{"compound": "monoclinic CoTeBr", "space_group": "C2/m, no. 12", "method": "r2SCAN+rVV10", "length of lattice vector a [angstrom]": 13.38, "lattice parameter b [angstrom]": 3.591, "cell length c [angstrom]": 6.446}
{"compound": "trigonal LaCuIn", "space_group": "P31m, no. 157", "system": "point defect Zn_In, on 1 of 9 sublattice sites", "method": "r²SCAN", "length of lattice vector a [angstrom]": 7.532, "cell length c [angstrom]": 4.251, "mean dopant-site bond length (CN = 12) [angstrom]": 3.146, "relative change in mean atomic volume [%]": -1.186}